Na2Pd5Se6 (P21/c), temperature: 300 | Boltzmann equation in PET-MAD, on a structure that the potential relaxed and DFT didn't | κ_C/(κ_P + κ_C) at 300 K (phonon BTE, ML potential) 36.87 % | Γ_4ph/Γ_total of heat-carrying modes (300 K, BTE, ML potential) 15.3 % | thermal-conductivity-weighted median phonon mean free path at 300 K from the BTE with a machine-learning interatomic potential 3.7 nm | lattice thermal conductivity κ_a at 300 K (Boltzmann transport, ML potential) 0.62 W/m·K | lattice thermal conductivity κ_b at 300 K from BTE calculations with an ML potential 0.61 W/m·K | c-axis κ_lat at 300 K from Boltzmann transport with a machine-learned force field 0.67 W/m·K
Au4WO5 (I4) | r2SCAN+U | magnetic moment 0.00 μB/atom
Zr4N3 (I4/mmm) | r2SCAN meta-GGA | D_calc 6.99 g cm⁻³ | cohesive energy E_c 6.95 eV per atom | density of states at the Fermi energy 0.717 per eV per atom
MnGeO4 (Cmmm) | r2SCAN meta-GGA | E_f -1.91 eV per atom
Hf4B4BiS (P-6m2) | r2SCAN meta-GGA | E_f -0.93 eV per atom
Tl4Te2SeS (Pmc21) | optB86b-vdW | calculated bandgap 0.00 eV
NaY2RuIrH12 (R3m) | r2SCAN meta-GGA | magnetic moment 0.00 μB/atom
Ag2ZnSiO4 (I-4) | r2SCAN meta-GGA | bulk modulus B_0 118 GPa